1. SbCuTe2 (P21/m): GGA-PBEsol (remark: doubtful: the gap is so narrow that the bands may be crossed or inverted) calculated smallest direct gap 0.143 eV
2. Ag, +1.5% (111) biaxial strain, out-of-plane dimension fixed: r²SCAN mean nearest-neighbor separation 2.917 Å, shortest Ag–neighbor distance in the first coordination shell 2.917 Å, distance from Ag to its farthest first-shell neighbor 2.946 Å
3. PdFr2F6 (Fm-3m, No. 225): r²SCAN bulk elastic modulus 18 GPa
4. C9H8INO2S (P-1, No. 2), at p = 6 GPa: r²SCAN+D3(BJ) distance from H to its farthest first-shell neighbor 1.089 Å, volume change -20.80 %
5. CsHBr2 (I4/mcm), on the lattice of TlHBr2: HSE calculated E_gap 6.21 eV
6. LiGeBiTe3 (P3m1): MS2 (remark: doubtful) conduction-band effective mass 0.21 m_e
7. Sn3Zn4SiP8 (C2, No. 5), (001) plane strained biaxially by +1.2%: HSE a 8.010 Å, unit cell dimension b 11.26 Å, c lattice constant 7.867 Å, mass density 4.184 g/cm3, mean nearest-neighbor separation 2.376 Å, shortest Sn–neighbor distance in the first coordination shell 2.492 Å
8. PbPt2Ge2 (P63/mmc, No. 194): PET-MAD-S 1.6 (machine-learned potential) (remark: without LO-TO splitting) top zone-centre optical mode 191 cm-1
9. ScLi3As2 (P-3m1, No. 164): HSE12 V/N 15.8 A^3/atom
10. CH2ClI (Pna21, No. 33), at p = 4 GPa: PET-MAD-S 1.6+D3(BJ) (machine-learned potential) (remark: without LO-TO splitting) top zone-centre optical mode 3211 cm-1
11. ZnSnSe2 (P3m1, No. 156), at p = 6 GPa: LC-ωPBE calculated E_gap 3.97 eV
12. CuPt2Cr (P4/mmm, No. 123): BEEF-vdW total magnetic moment per atom 0.00 μB/atom
13. InAl2B2BiSb4 (Imm2, No. 44), +2.25% shear, axes [001] and [100]: AM05 electronic density of states near the Fermi level (within about 0.2 eV) 0.082 states/eV per atom
14. Sc4CoCu3 (P4/mmm): GGA-PBEsol second-order elastic constant C13 80.56 GPa, second-order elastic constant C33 149.4 GPa, second-order elastic constant C44 50.35 GPa, maximum local spin moment 0.524 Bohr magnetons, νH 0.312, longitudinal sound velocity vl (polycrystalline) 5.421 km/s
15. Al2Ga2PSb3 (C2, No. 5): DFT-LDA (remark: doubtful: it includes the strain energy of another functional's geometry) formation enthalpy -0.20 eV per atom
16. Ag4Hf2Se5S (Pm): GGA-PBEsol (remark: doubtful) harmonic average of the effective mass of holes over crystal directions 0.464 m_e
17. C46H26Br6N8O12 (P-1, No. 2), at p = 1 GPa: HSE06+D3(BJ) calculated E_gap 2.22 eV
18. Ni2Co2Ir (C2/m, No. 12): PET-OMat-S (machine-learned potential) Hill-averaged shear modulus GH 101.2 GPa, Young's modulus (Voigt–Reuss–Hill average) 256.6 GPa, νH 0.268, longitudinal sound velocity vl (polycrystalline) 5.127 km/s, vt (polycrystal) 2.886 km/s, elastic-constant Debye temperature TD 421.2 K
19. BiAlCa2O6 (Fm-3m, No. 225): r²SCAN+rVV10 formation enthalpy -2.48 eV per atom
20. MgCd3S3Te (Amm2, No. 38): GGA-PBEsol formation enthalpy -0.61 eV per atom
21. SnCo7 (Fm-3m, No. 225), +2.4% uniaxial strain parallel to [110]: GGA-PBEsol total energy per atom referenced to zero strain 4.225 meV/atom, uniaxial stress (tension positive) 4.622 GPa
22. AgCuTi (P6/mmm, No. 191): WC electronic density of states near the Fermi level (within about 0.4 eV) 0.755 states/eV per atom
23. AlTlCu2Se4 (Fmm2, No. 42): r²SCAN a 8.170 Å, unit cell dimension b 8.174 Å, c lattice constant 11.29 Å, mass density 5.940 g/cm3, mean nearest-neighbor separation 2.449 Å
24. C5H8Se3 (C2/c, No. 15): HSE06+D3 calculated E_gap 2.68 eV
25. Sn2V (Fddd, No. 70): r²SCAN formation enthalpy -0.02 eV per atom
26. MnSi2 (Fm-3m, No. 225): DFT-LDA electronic density of states near the Fermi level (within about 0.2 eV) 1.110 states/eV per atom, avg. Fermi velocity vF 3.309 10⁵ m/s, maximum local spin moment 0.000 Bohr magnetons, spin polarisation in the vicinity of the Fermi level -16.98 %
27. YCoGe2 (Cmcm): HSE formation enthalpy -0.57 eV per atom
28. Al2NbTi3 (P4/mmm, No. 123): PET-OMat-S (machine-learned potential) lowest zone-centre optic mode frequency (negative when imaginary) 140.2 cm-1
29. SrCl2 (P63/mmc, No. 194): HSE calculated smallest direct gap 5.055 eV; vs measured: SrCl2 (Fm-3m): band gap 7.5 eV
30. Al3Fe8 (R-3m, No. 166), nonmagnetic calculation: DFT-LDA (remark: doubtful: it includes the strain energy of another functional's geometry) ΔE relative to the FM-initialized calculation 101.1 meV per Fe atom
31. C28H24N2O4S4 (P-1, No. 2), at p = 2 GPa: PET-MAD-S 1.6+D3(BJ) (machine-learned potential) lowest zone-centre optic mode frequency (negative when imaginary) 56.95 cm-1
32. GeSe2 (I-42d, No. 122), -1.5% (110) biaxial strain, out-of-plane dimension fixed: HISS calculated E_gap 2.92 eV; vs measured: unstrained GeSe2 (amorphous): optical gap 2.2 eV (optical absorption)